DFT results

* Ru at the coincidence interface of Mo(110) with Ru(0001), areal solute density 1/1.05 nm⁻², commensurate 15:16 surface cells, θ = 24.7°, ε(Ru) = 3%, 0.9%: r2SCAN (remark: this method missed its lab check; an idealized interface, with no sites tried inside the Ru) ΔW_sep per solute atom (Rice-Wang), solute on the Mo fracture surface, negative for embrittlement -0.20 eV, areal change in interface separation energy caused by the solute, solute left on the Mo surface -0.03 J m-2
* 4H-SiC (space group P63mc), Mg on Si's site next to vanadium (V, which isn't a vacancy) on Si's site, in its lowest form at each charge: DD-r2SCAN (remark: not checked against measurements) lowest principal value of the defect elastic dipole, q = -1, Fermi energy at the valence-band maximum (expansion positive) 12.8 eV, middle eigenvalue of the elastic dipole tensor, charge state -1, E_F at the valence band maximum (positive for lattice expansion) 14.5 eV, P_1 in the -1 charge state for E_F = E_v (elastic dipole principal values ordered P_1 ≥ P_2 ≥ P_3, positive for dilatation of the crystal) 15.0 eV
* α-BeO, interstitial sulfur (Sᵢ) diffusion, path: the lowest for long-range travel along one line, charge +2: HSE06 (remark: not checked against measurements) migration energy barrier 0.69 eV
* N on O's site with added H near the interface of amorphous Al2O3 on β-Ga2O3(-201), 3.3 Å into the β-Ga2O3 from interface 1: r2SCAN (remark: one site in one model; the passivant doesn't stay bonded at the defect; the same calculation in HSE06 missed its lab check) (+3/+2) trap energy level above the β-Ga₂O₃ valence band (E_T − E_V) 0.35 eV, (+3/0) trap energy level above the β-Ga₂O₃ valence band (E_T − E_V) 0.31 eV
* ZrHfO₄ (space group Pc), pair made of magnesium substituting for hafnium and yttrium substituting for hafnium, polar orthorhombic phase, Hf and Zr in alternate (001) planes, charge 0, spin 1/2, about C1 symmetry, nucleus: Zr with 7 O at 2.05 to 2.27 Å, 2.09 Å from the atom with the most spin: DD-PBE0 on HSE06 geometries (remark: a lower, rearranged state exists) C_Q(⁹¹Zr) 25.4 MHz, Voronoi spin population of the atom -0.015 electrons
* titanium segregated at the Rh(111)∥N-terminated wz-AlN(0001̄) coincidence interface, substituting on the most open Rh site, one solute atom per 0.75 nm², matched at 4:3 surface cells, rotated by 30°, AlN strained by -0.1% and -0.1%: r2SCAN (remark: not checked against measurements; an idealized interface, with no sites tried inside the AlN) dopant or impurity segregation energy, bulk Rh substitutional site as zero (negative if trapped) -0.98 eV
* B-doped Si₃Ge (P-4m2, 0.521% of Si sites substituted, 1.9×10²⁰ cm⁻³), ordered alloy, q = 0 dopants in a periodic supercell, 4 Si first neighbours, undoped-host r2SCAN lattice parameters, -42m site symmetry, scalar-relativistic: TASK on r2SCAN geometries (remark: not checked against measurements; another form is close in energy, and other methods may prefer it) rigid-band Fermi energy measured downward from the valence band edge of the dopant-free host at matched hole density 0.138 eV, density of states at the Fermi energy for a rigid-band model of the pristine host with equal hole density 2.3e+21 per eV per cm³
* amorphous gallium zinc oxide with an atomic Ga:Zn ratio of 2:1, O atom (bonded to 2 Ga and 1 Zn; 3.89 Å from the defect) at an O vacancy with one H 2.6 Å away (charge -1; as H on metal; the missing O was bonded to 3 Ga; the metals nearest to the vacant site are Ga at 1.4 Å, Ga at 1.6 Å, Ga at 2.2 Å, Ga at 3.4 Å and Zn at 3.4 Å): r2SCAN (remark: not checked against measurements; a learned potential made the glass; metals trap two of the electrons; without the cell's charged background, about 0.2 eV higher per unit of positive charge; with the core hole its sign may differ) initial-state oxygen 1s core-electron binding energy minus its mean value in the film without defects 0.01 eV, initial-state contribution to the O 1s binding energy shift, referenced to the same atom with no defect present -0.11 eV